| Compound | Space group | Case | Method | Remark | Result |
|---|---|---|---|---|---|
| Pt₃SeS₂ | P4₂/mmc | temperature: 300, mass of: Pt, mass: 106.4 | Boltzmann equation in r²SCAN, with Pt's mass set to 106.4 | - | wave-like tunneling fraction of the lattice thermal conductivity at 300 K from the Boltzmann transport equation in r2SCAN with the mass of one element altered 0.31 %; Γ_4ph/Γ_total of heat-carrying phonons at 300 K (r2SCAN, BTE, mass of one element changed) 6.4 %; mean free path above which phonons carry half of the heat at 300 K (Boltzmann transport equation, r²SCAN, altered mass for one element) 147.7 nm; a-axis lattice thermal conductivity κ_lat at 300 K with mass substitution on one element (r2SCAN, phonon BTE) 53.21 W/m-K; b-axis lattice thermal conductivity at 300 K (BTE, r2SCAN) with the atomic mass of one element changed 53.21 W/m-K; κ_ph ∥ c (300 K, phonon BTE, DFT-r2SCAN, modified mass for one element) 32.94 W/m-K |
| ordered CdSb₀.₂₅P₀.₇₅ | Pc | - | r²SCAN | - | crystallographic density D_x 5.89 g cm⁻³; energy above the convex hull of competing phases 47 meV atom⁻¹; cohesive energy per atom 2.23 eV atom⁻¹ |
| Tl₂Se (101̄7) | R3̄m | - | r²SCAN+rVV10 | perhaps lowered by a distortion | surface energy γ 0.3 J/m^2 |
| Ge₂ON₂ | P6₃/m | - | r²SCAN | - | shear modulus μ 44 GPa; Young modulus 114 GPa |
| Zn₃Pd₇ (105) | P4/mmm | - | DFT-LDA | - | surface energy γ 1.8 J/m^2 |
| InHgCuTe₃ | P222₁ | temperature: 300 | Boltzmann equation in PBEsol | - | average phonon linewidth-to-frequency ratio at 300 K from the Boltzmann transport equation with PBEsol 2.81 %; coherence fraction κ_C/κ_L at 300 K (PBEsol, BTE) 8.12 % |
| BiSbC₃H₆Te₂Cl₂ | Pm | - | rev-vdW-DF2 | - | formation enthalpy -0.3 eV atom⁻¹ |
| Sc2ZrC4 | P4/mmm | - | GGA-PBEsol | - | net magnetization 0.0 μB per atom |
| Ag₃Li₂ | I4/mmm | - | r²SCAN | - | V/N 16 Å³/atom |
| In₂HgSe₃Br₂ | C2 | - | r²SCAN+rVV10 | - | crystallographic density D_x 5.62 g cm⁻³; energy above the convex hull of competing phases 60 meV atom⁻¹; cohesive energy per atom 2.78 eV atom⁻¹ |
| ThBi₂La₃HO₃ | Pmm2 | - | HSE | - | V/N 22 Å³/atom |
| La₂Sr₃Te₁₀ | I4/mmm | - | r²SCAN, from the optical spectrum | - | Drude plasma frequency 4.93 eV |
| MoBeO₄ | F4̄3m | - | HSE | - | theoretical minimum vertical gap between the valence and conduction bands 5.91 eV; theoretical E_g^SOC 5.64 eV; crystallographic density D_x 2.40 g cm⁻³; energy above the convex hull of competing phases -42 meV atom⁻¹ |
| Be₄Zn₅MgS₁₀ | Cm | - | r²SCAN | - | crystallographic density D_x 3.33 g cm⁻³; energy above the convex hull of competing phases 38 meV atom⁻¹; cohesive energy per atom 3.80 eV atom⁻¹ |
| cubic perovskite NbBaO₃ | Pm3̄m | - | r²SCAN | - | r2SCAN resistivity of a square wire of width 8 nm at 300 K 20.6 μΩ cm |
| InTi₆Sb | Pm3̄ | - | r²SCAN | - | crystallographic density D_x 5.96 g cm⁻³; energy above the convex hull of competing phases 1 meV atom⁻¹; cohesive energy per atom 4.45 eV atom⁻¹; DOS(E_F) 0.67 per eV per atom |
| delafossite RhCuO₂ | R3̄m | - | Meep, on r²SCAN+U with the gap of HSE06 | - | extinction ratio of the wire grid at 248 nm 33.6 dB; wire-grid transmission for the passed polarisation at 248 nm 44 % |
| Ge₃Se₂ | P3̄m1 | - | r²SCAN+rVV10 | - | theoretical VBM–CBM gap 0.0 eV |
| CdTl₂SiTe₄ | I4̄2m | temperature: 600, bands: hse06, carriers: electrons, doping: 19 | phonons at Γ and the response to a field (r²SCAN+rVV10) | - | low-frequency dielectric constant used as input to AMSET 24.2; effective polar optical phonon energy 9 meV |
| VTi₂C₃ | P6₃/mmc | - | r²SCAN | - | theoretical VBM–CBM gap 0.0 eV |
| TiZr₂N | Immm | - | r²SCAN | - | r2SCAN resistivity of a square wire of width 8 nm at 300 K, including any spin-orbit correction 29.4 μΩ cm; electron Drude lifetime τ_D at T = 300 K from r2SCAN, with spin–orbit correction if any 11.2 fs; phonon contribution to the resistivity at 77 K from Ziman's formula with the r2SCAN functional and any spin-orbit coupling (SOC) correction 4.41 μΩ cm; plasma frequency ω_p (r²SCAN, with any spin-orbit correction) 3.52 eV; temperature coefficient of the phonon-limited resistivity at 300 K 0.387 % per K; ρ_max/ρ_min over directions (r2SCAN, SOC-corrected where applicable) 2.52 |
| AgLaO₂ | R3̄m | - | HSE | - | theoretical VBM–CBM gap 4.2 eV |
| CuRa₂O₃ | Cmcm | - | r²SCAN+U with independent particles and r²SCAN+U's gap, where absorption reaches 1 per μm | by direct transitions alone, 0.08 eV above the indirect gap | threshold energy hν for an absorption coefficient of 1 per micron 1.52 eV |
| Mn₂₀TiSi₇ | R3̄ | double counting: fixed, bands: r2scan, kelvin: 600 | r²SCAN+DMFT at 600 K with a fixed double counting | - | relative change in resistivity for a tenfold reduction in the assumed scattering rate 54 % |
| MnCuO₃ | P1̄ | - | Meep, on r²SCAN+U with the gap of HSE06 | - | extinction ratio of the wire grid at 248 nm 42.7 dB; wire-grid transmission for the passed polarisation at 248 nm 36 % |
| Li12Ca2La2Te3 | R-3m | - | r²SCAN | - | reflectance difference between polarizations at 800 nm 3 points |
| HfBi₃TlSi₃O₁₃ | P6₃ | temperature: 300 | Boltzmann equation in PET-MAD, on a structure that the potential relaxed and DFT didn't | - | coherence fraction κ_C/κ_L at 300 K (MLIP, BTE) 43.24 %; four-phonon scattering fraction for heat-carrying phonons at 300 K (BTE, MLIP) 10.9 %; Λ at κ_cum/κ_L = 0.5 (MLP-based phonon BTE, 300 K) 5.5 nm; a-axis lattice thermal conductivity at 300 K (BTE, machine-learned potential) 0.69 W/m-K; b-axis lattice thermal conductivity at 300 K (machine-learned interatomic potential, phonon BTE) 0.69 W/m-K; c-axis lattice thermal conductivity at 300 K from the Boltzmann transport equation with a machine-learned potential 1.66 W/m-K |
| Pb5As4 | P-3m1 | - | optB86b-vdW | - | formation enthalpy 0.0 eV atom⁻¹ |
| ZnGeAsP (021) | Cc | - | r²SCAN | may be polar | surface energy γ 0.9 J/m^2 |
| MnNiMgF₆ | Pmn2₁ | temperature: 300 | Boltzmann equation in r²SCAN+U | - | average phonon linewidth-to-frequency ratio at 300 K from the Boltzmann transport equation with r2SCAN+U 1.96 %; relative contribution of phonon coherences to the lattice thermal conductivity at 300 K (BTE, r2SCAN+U) 8.45 % |
| NiTc₃V₄ | Im3̄m | - | r²SCAN | - | net magnetization 0.3 μB per atom |
| SmAcBe2O5 | C2 | - | r²SCAN | - | V/N 11 Å³/atom |